Simulation summary

## In2Ge2O7 [Fd-3m], Sb on Ge's site
HSE results
remark: further charges may be stable
(+/0) defect level above the top of the valence band: 3.09 eV
(+/0) defect level below the bottom of the conduction band: 0.00 eV